crystal & case & functional & remark & result \\
\hline
In₂O₃(111) (bixbyite, hydroxylated, bridging OH: 3.4 nm⁻²) & surface In atom (bonded to 6 O; 1.7 Å below the adsorbate-free surface's top heavy atom) beside reacted HCl (split into Cl (on In) and H (on O)), adsorbed at an areal density of 0.56/nm² & PBEsol ΔSCF on r2SCAN+rVV10 geometries & its lab check passed, but had no case like this; its calibration, in a metal, may not carry over; other products may be lower & In 3d5/2 BE (vs. E_vac of the adsorbate-free surface, one-point calibration to experiment) 448.55 eV \\
clean Ta(110) & In atom (in CH3In; bonded to C, and to 3 Ta of the surface) of reacted InMe3 (split into CH3In (on Ta) and 2 × CH3 (on Ta)), adsorbed at an areal density of 0.81/nm² & PBEsol ΔSCF on r2SCAN+rVV10 geometries & its lab check passed, but had no case like this; its calibration, in a metal, may not carry over; other products may be lower & In 3d5/2 binding energy (referenced to the Fermi level, calibrated to one measured line) 443.79 eV \\